With r2SCAN meta-GGA, we obtain for a Zn atom (bonded to 4 O at 1.96 to 2.07 Å) in a-InGaZnO4 at a low density of 5.53 g/cm³ (defect-free, quenched sample 5) (remark: such values missed their lab check; a learned potential made the glass) a QCC C_Q for Zn-67 of 41.1 MHz and an electric-field-gradient (EFG) asymmetry η of 0.27.